Q: What does r2SCAN give for Cl solute at the Σ = 27 (115)[11̄0] symmetrical tilt boundary in face-centred cubic Cu (1.0 solute atoms/nm²) (remark: this method missed its lab check; may depend on the cell's size)?
A: The segregation energy from its most stable site in bulk Cu (negative if bound) (most stable site) is -0.53 eV.

Task: estimate the HSE06 result for molybdenum replacing zirconium (Mo_Zr) in monoclinic zirconium(IV) oxide (charge -1, spin 3/2, about C1 symmetry, nucleus: O with 2 Zr at 2.00 to 2.13 Å and 1 Mo at 2.03 Å, 2.03 Å from the atom with the most spin).
Answer: principal ¹⁷O hyperfine value (smallest in size) 0.05 MHz, principal ¹⁷O hyperfine value (middle in size) -1.31 MHz, principal ¹⁷O hyperfine value (largest in size) 4.61 MHz and core-polarization part of the isotropic ¹⁷O hyperfine coupling 1.31 MHz

Task: estimate the PBEsol result for magnesium as a solute on the (110) face of molybdenum [Im3̄m, No. 229] (Mg line density of one atom per 8.1 Å of ledge, unreconstructed vicinal (5 4 1̄) face with ledges along [11̄1] and terraces 11.5 Å across) (remark: the same calculation in r2SCAN+rVV10 missed its lab check).
Answer: binding energy to the step (from its best terrace site to its best step site, positive if it gathers at steps) 0.49 eV, change in the step energy per length (on moving the Mg from the terrace to the step) -60 meV/Å, log10 of the ratio of its best step site's occupancy to its best terrace site's (dilute Boltzmann estimate at 25 °C) 8.2, log10 of the ratio of its best step site's occupancy to its best terrace site's (dilute Boltzmann estimate at 200 °C) 5.2 and log10 of the ratio of its best step site's occupancy to its best terrace site's (dilute Boltzmann estimate at 400 °C) 3.6

Q: What does PBEsol give for anti-site disordering in cobalt monoaluminide [Pm3̄m, No. 221] (long-range order parameter S = 0.91 (S = 1 fully ordered, S = 0 fully random), ferromagnetic starting moments) (remark: from only two cells; a cell was relaxed with other moments than it ended with)?
A: The shortest distance from Al to the nearest Al is 2.50 Å, the shortest distance from Al to the nearest Co is 2.30 Å and the shortest distance from Co to the nearest Co is 2.37 Å.

Task: estimate the ωB97X-D3(BJ) result for the Si(NH₂)₃(OCH₃) + NH₃ → Si(NH₂)₄ + CH₃OH protolysis transition state in the gas phase (reaction path with 2S+1 = 1).
Answer: H-O distance (forming bond) 1.28 Å and H-O Mayer bond order (forming bond) 0.38

Task: estimate the ωB97X-D3(BJ) result for the transition state for the gas-phase ligand-exchange reaction Co(CH₂CHCH₂)(CO)₃ + SiCl₄ → CoCl(CO)₃ + SiCl₃CH₂CHCH₂ (step 2 of the 2-step triplet mechanism).
Answer: magnitude of the imaginary frequency 56 cm-1, Co-Cl distance (additional bond between the two reactants) 2.79 Å, Co-Cl Mayer bond order (additional bond between the two reactants) 0.25, total Hirshfeld charge on the first reactant's atoms 0.30 e and net spin population on the first reactant's atoms 1.90

Task: estimate the r2SCAN result for Ti on Hf's site in HfZrO4 [Pc] (net spin 0 μB at charge 0 and 1 μB at charge -1) (remark: the host also self-traps holes; such energies were too low in their lab check).
Answer: vertical emission energy if radiative (hole capture at charge -1) 2.35 eV and vertical photoionization energy (hole release from charge 0) 4.18 eV

Task: estimate the r²SCAN on r²SCAN+rVV10 geometries result for a surface Ta atom (bonded to H and 3 N, and to N and C of the adsorbate; level with the adsorbate-free surface's top heavy atom; one of 2 alike) beside reacted SiMe2(NMe2)2 (split into C4H12NSi (on Ta) and C2H6N (on Ta)) on bare θ-TaN(0001), ending in Ta (coverage 1.12 per nm²) (remark: the surface is metastable, as it has a lower form; other products may be lower).
Answer: Bader charge of Ta (ground state) 0.97 e and Bader charge of Ta (with the core hole, counting its charge) 0.38 e

Q: What does PBEsol on HSE06 geometries give for phosphorus replacing silicon paired with magnesium replacing silicon (P_Si–Mg_Si) in 4H-carborundum (4H polytype, charge 0, spin 1/2, on the quasi-cubic site of Si and the quasi-cubic site of Si, about C1 symmetry, nucleus: C with 4 Si at 1.88 to 1.90 Å, 2.87 Å from the atom with the most spin)?
A: The isotropic ¹³C hyperfine coupling a is 10.7 MHz, the axial ¹³C hyperfine coupling b (A∥ = a + 2b) is 5.93 MHz and the net spin on the atom (in its Voronoi cell) is 0.055 electrons.

Q: What does PBE0-D3(BJ)/SMD//B3LYP-D4 give for the aqueous cleavage of the Si-O bond of Si(OH)2-O in the ring Si(OH)2O(SiH2O)4 (a cluster model of SiO2) by two HF (3 further explicit waters, etchant at 1 mol/L, its parts already together, associative path) (remark: this method missed its lab check; in ωB97M-V/SMD it lies below a neighboring minimum, so is no barrier from that side; a structure keeps a stray imaginary mode)?
A: The Gibbs energy of the third transition state relative to the separated reactants (Si-O breaks, 25 °C) is 44.4 kJ/mol.

Task: estimate the r²SCAN+rVV10 result for the band of the O-H stretch of OH bonded to Si (one mode per cell) at the reacting site before the step Si-O-H* + HfCl4 → Si-O-HfCl3* + HCl (earlier: SiCl4 binds at O-H and loses Cl as HCl, then H2O replaces the grafted group's Cl with OH, releasing HCl (three times)) on SiO₂(101) (α-cristobalite, 4.9 single silanols/nm²) (computational cell 1.6 nm² in area) (remark: not checked against measurements).
Answer: infrared intensity (per cell, field normal to the surface) 76 km/mol

Task: estimate the PBEsol on r²SCAN+rVV10 geometries result for a free-standing (10-10) film of 6 cation layers cut from wurtzite (P63mc) ZnO (2×1 cell, bare, doped with 1 Be for Zn per 34 Å² cell, dopants in the outermost cation layer) (remark: the same calculation in r2SCAN+rVV10 missed its lab check).
Answer: segregation energy from the film's middle (negative if favorable) -0.235 eV per Be

Task: estimate the r2SCAN result for cobalt replacing yttrium (Co_Y) in cubic yttrium sesquioxide (Y site with O coordination number 6 and average bond distance 2.28 Å, supercell moment 6 μB for charge +2, 5 μB for charge +1, metastable atomic arrangement for charge +1) (remark: the same atoms are lower as another defect; the spin is unsure; one charge would lose its carrier to a band; this method missed its lab check).
Answer: transition level above valence band (+2/+1) -0.04 eV and transition level below conduction band (+2/+1) 4.71 eV

Q: What does TASK on r²SCAN geometries give for heavily doped CdTe (F-43m) with 3.12% substitution of Te by N ([N] = 4.5×10²⁰ cm⁻³) (periodic dopant array, charge state q = 0, cell fixed to the undoped r2SCAN+rVV10 lattice, no SOC) (remark: not checked against measurements)?
A: The band velocity relative to the undoped band's (corrected for the array's band folding, at the Fermi surface) is 0.93, the spectral weight kept by the unfolded band (at the Fermi surface) is 92 %, the share of the band on N (at the Fermi surface) is 2.0 % and the share of the band on the replaced atom before doping (at the Fermi surface) is 2.6 %.

Task: estimate the r²SCAN+rVV10 result for an α-In2Se3-type monolayer of Al2S2Se (S-Al-S-Al-Se from the bottom) (the polar form is the one with its fourfold metal below, uniform polarization reversal at fixed lattice, starting with the fourfold metal below and sixfold above, s is the path length over all atoms) (remark: not checked against measurements).
Answer: height of the middle anion above the metals' mean at s = 2.36 Å -0.02 Å, height of the middle anion above the metals' mean at s = 2.72 Å -0.11 Å, height of the middle anion above the metals' mean at s = 3.07 Å -0.19 Å, height of the middle anion above the metals' mean at s = 3.43 Å -0.25 Å, height of the middle anion above the metals' mean at s = 3.77 Å -0.29 Å and height of the middle anion above the metals' mean at s = 4.1 Å -0.32 Å

Q: What does RPBE on r²SCAN geometries give for copper diffusion via vacancies in nickel disilicide [Fm3̄m, No. 225] (substituting for Si, as a complex with a vacant Si site) (remark: the same calculation in r2SCAN missed its lab check)?
A: The activation energy of diffusion at a fixed vacancy concentration is 1.51 eV.

Q: What does r2SCAN give for an O atom (of a hydroxyl; neighbours Ga at 2.03 Å (which has 5 O), Ga at 2.06 Å (5 O), In at 2.49 Å (5 O); H at 0.983 Å; 0.98 Å from the defect) at interstitial H (charge -1; as a hydroxyl; nearest metals Ga at 2.4 Å, Ga at 2.5 Å, Ga at 2.6 Å, Ga at 3.0 Å and In at 3.1 Å) in amorphous In-Ga-Zn oxide (In:Ga:Zn = 1:4:1) (remark: such values missed their lab check; a learned potential made the glass; metals trap two of the electrons, and in HSE06 such forms are almost never as stable as charge +1)?
A: The quadrupole coupling C_Q of ¹⁷O is -5.76 MHz and the field-gradient asymmetry η is 0.29.

Q: What does HSE06+D3(BJ)//r²SCAN+rVV10 give for an adsorbed Cu monomer on the p(2×2) buckled-dimer phase of clean Ge(100) (adsorbed without reacting with the surface) (remark: the same calculation in r2SCAN+rVV10 missed its lab check; an atom lies within the surface)?
A: The binding energy against the free atom (positive if bound) is 2.83 eV.

Task: estimate the ωB97M-V//ωB97X-D3(BJ) result for the gas-phase ion-pair formation e⁻ + SbCl3(OMe2) → SbCl2(OMe2)⁺ + Cl⁻ + e⁻ (remark: not checked against measurements).
Answer: thermochemical threshold energy at 0 K 6.51 eV

Q: What does rev-vdW-DF2 give for atomic H on ferromagnetic Co(0001) facets (least tightly bound of 5 adsorbed H per cell (10.5 per nm²), on its energetically most favorable site, with the others kept on the surface)?
A: The vibrational frequency of H in the fixed host (lowest of three modes) is 889 cm⁻¹, the vibrational frequency of H in the fixed host (middle of three modes) is 996 cm⁻¹ and the vibrational frequency of H in the fixed host (highest of three modes) is 1167 cm⁻¹.

Q: What does PBE0-D3(BJ)//ωB97X-D3(BJ) give for the gas-phase protolysis Sc(Me-amd)Cp2 + HI → Sc(Me-amd)CpI + CpH (Me-amd: N,N'-dimethylacetamidinate) (remark: the same calculation in ωB97M-V missed its lab check on activation energies)?
A: The activation enthalpy at 298 K (from separated reactants, singlet path) is 18.0 kJ/mol.

Q: What does HISS give for an O vacancy with added H near the interface of Al2O3 on GaN(0001) (2.7 Å into the amorphous Al2O3 from interface 1, the Ga face, (0001), of GaN against Al2O3) (remark: one site in one model; includes a wider rearrangement of the stack; a lower structure may be missing; the passivant doesn't stay bonded at the defect; its depth differs with its charge; not checked against measurements)?
A: The passivation reaction energy (negative if exothermic) exchanging atoms with H2 molecules (Fermi level at mid-gap of GaN) is 0.48 eV.

Task: estimate the r²SCAN+rVV10 result for a dangling bond of Ge3≡Ge• type near the Ge(001)/GeO₂ interface (0.9 Å into the Ge from interface 1, total charge 0, reaction: Ge-H + NH3 → Ge-NH2 + H2) (remark: one path at one site in one model; an end point may not be fully relaxed; not checked against measurements).
Answer: reaction energy (final less initial state) 0.24 eV

Task: estimate the LDA result for monoclinic P21/c Hf₀.₅Zr₀.₅O₂ co-doped with La (12.5%) and Mo (6.25%) on the cation sublattice (σ = 0, single SQS configuration, Hf₁₃Zr₁₃La₄Mo₂O₆₄) (remark: not checked against measurements; the monoclinic phase is strongly distorted).
Answer: energy relative to the polar Pca21 phase -10.6 meV per formula unit

Task: estimate the optB88-vdW//rev-vdW-DF2 result for SiH₃SiHSiH₃ adsorbed on the Ni/Si-terminated (111) surface of NiSi precovered with 0.6 iPr-dad per nm² (1.54 nm² cell, iPr-dad: 1,4-diisopropyl-1,4-diazabutadiene) (remark: the same calculation in rev-vdW-DF2 missed its lab check on clean surfaces).
Answer: formation energy (against SiH4(g) and H2(g)) -1.28 eV

Q: What does r²SCAN with a full core hole give for an O atom (neighbours Ga at 1.84 Å (which has 4 O), Ga at 1.91 Å (5 O), In at 2.22 Å (5 O); 2.49 Å from the defect) at an O vacancy (charge 0; the missing O was bonded to 1 In and 2 Ga; nearest metals Ga at 1.5 Å, In at 1.9 Å, Ga at 2.4 Å, Ga at 3.3 Å and Ga at 3.7 Å) in amorphous oxide with a metal composition of In:Ga:Zn = 2:3:1 (spectral broadening 1 eV, measured ZnO peak used as the energy calibration standard) (remark: such values missed their lab check; a learned potential made the glass)?
A: The onset of the O K-edge absorption (where the cross-section reaches 0.25 Mb) is 531.95 eV, the centroid of the O K-edge absorption (over 528 to 548 eV) is 538.50 eV, the peak energy of the O K-edge absorption (1st of 3 peaks) is 533.7 eV, the peak energy of the O K-edge absorption (2nd of 3 peaks) is 536.0 eV and the peak energy of the O K-edge absorption (3rd of 3 peaks) is 539.3 eV.

Q: What does r²SCAN+rVV10 give for the 10-cation-layer rutile (P42/mnm) TiO₂(001) slab in vacuum (2 O per face swapped for 2 Cl each, both faces, 2×2 cell of area 84 Å²) (remark: not checked against measurements; the k-mesh can miss a band edge)?
A: The electron affinity (from the bulk band edge, mean of both faces) is 5.91 eV.

Q: What does r²SCAN with half a core hole give for an O atom (of a hydroxyl; neighbours In at 2.32 Å (which has 6 O), In at 2.34 Å (5 O), In at 2.35 Å (6 O); H at 0.989 Å; 0.99 Å from the defect) at interstitial H (charge +1; as a hydroxyl; nearest metals In at 2.7 Å, Zn at 2.9 Å, In at 3.0 Å, Zn at 3.0 Å and In at 3.0 Å) in amorphous oxide with a metal composition of In:Ga:Zn = 2:2:1 (spectral broadening 1 eV, measured ZnO peak used as the energy calibration standard) (remark: such values missed their lab check; a learned potential made the glass; includes a lasting rearrangement of the glass)?
A: The onset of the O K-edge absorption (where the cross-section reaches 0.25 Mb) is 532.54 eV, the centroid of the O K-edge absorption (over 528 to 548 eV) is 539.86 eV, the peak energy of the O K-edge absorption (1st of 3 peaks) is 533.6 eV, the peak energy of the O K-edge absorption (2nd of 3 peaks) is 538.3 eV and the peak energy of the O K-edge absorption (3rd of 3 peaks) is 545.8 eV.

Q: What does r²SCAN ΔSCF on r²SCAN+rVV10 geometries give for a C atom (in C12H9Co2O6; bonded to 4 C) of reacted dicobalt hexacarbonyl tert-butylacetylene (split into C12H9Co2O6 (on Pt) and H (on Pt)) on bare Pt(111) surface (θ = 0.94 nm⁻²) (remark: its lab check passed, but had no case like this; other products may be lower)?
A: The core-level C 1s binding energy (from the Fermi level, calibrated to one measured line) is 284.30 eV.

Task: estimate the r²SCAN molecular dynamics result for one impact of a neutral 50 eV Ar atom on amorphous Al₂O₃ bearing F, in a rearranged configuration (normal incidence, aimed 0.1 Å from the highest atom (F), path passing 0.07 Å from F 1.3 Å above the top and 0.98 Å from Al at the top, slab at 0 K, depth below the host's highest atom (negative above)) (remark: one trajectory, not a mean; a learned potential made the glass).
Answer: depth of the projectile (at 38.6 fs) -1.29 Å, depth of the projectile (at 56.5 fs) -0.69 Å, depth of the projectile (at 107.3 fs) 0.37 Å, depth of the projectile (at 198 fs) 0.45 Å, depth of the projectile (at 278.7 fs) -1.26 Å and depth of the projectile (at 332.7 fs) -2.38 Å

Task: estimate the PBEsol ΔSCF on r²SCAN+rVV10 geometries result for a surface Hf atom (bonded to 7 O, and to F of the adsorbate; 3.7 Å below the adsorbate-free surface's top heavy atom) beside intact adsorbed ClF3 on non-crystalline HfO₂ carrying 6.7 fluorine atoms per nm² of surface (θ = 0.84 nm⁻²) (remark: its lab check passed, but had no case like this; one small patch, and a learned potential made the glass; the surface is metastable, as it has a lower form; partly dissociated, with a bond stretched by over 18%; its calibration, in a metal, may not carry over; at best metastable, as a reacted form is lower; less sure for a transition metal in a compound).
Answer: core-level Hf 4f7/2 binding energy (from the vacuum level of the adsorbate-free surface, calibrated to one measured line) 22.12 eV

Task: estimate the r2SCAN result for an O atom (bonded to 1 In and 2 Ga; 3.10 Å from the defect) at an O vacancy with one H 3.3 Å away (charge -1; as H on metal; the missing O was bonded to 2 Ga and 1 Zn; the metals nearest to the vacant site are In at 1.5 Å, Ga at 1.8 Å, Zn at 2.1 Å, In at 3.2 Å and Ga at 3.3 Å) in amorphous oxide with a metal composition of In:Ga:Zn = 1:2:1 (remark: not checked against measurements; a learned potential made the glass; metals trap two of the electrons, and in HSE06 such forms are almost never as stable as charge +1; without the cell's charged background, about 0.2 eV higher per unit of positive charge; with the core hole its sign may differ).
Answer: initial-state O 1s binding-energy shift (relative to its element's mean in the defect-free film) -0.40 eV and initial-state O 1s binding-energy shift (relative to the same atom without the defect) -0.17 eV